PET-OMat-S (machine-learned potential) gives ZnCo in P6/mmm a shear modulus (Hill average) of 50.23 GPa, a Young's modulus (Hill average) of 130.3 GPa, an elastic constant C11 of 207.1 GPa, an elastic constant C12 of 100.6 GPa, an elastic constant C13 of 40.16 GPa and an elastic constant C33 of 197.6 GPa.

PBEsol gives TaAsP in C2/m a shear modulus (Hill average) of 107.3 GPa, a Young's modulus (Hill average) of 262.7 GPa, a Poisson's ratio (Hill average) of 0.224, a longitudinal speed of sound in a polycrystal of 5.639 km/s, a transverse speed of sound in a polycrystal of 3.364 km/s and an elastic Debye temperature of 433.3 K.

PET-OMat-S (machine-learned potential) gives Ti5Te2Se2 in C2/m a shear modulus (Hill average) of 44.10 GPa and a Young's modulus (Hill average) of 108.6 GPa.

SevenNet-l3i5 (machine-learned potential) gives CaLi2Si in P4/mmm a shear modulus (Hill average) of 10.51 GPa, a Young's modulus (Hill average) of 28.54 GPa, an elastic constant C11 of 41.30 GPa, an elastic constant C12 of 40.08 GPa, an elastic constant C13 of 14.61 GPa and an elastic constant C33 of 79.86 GPa.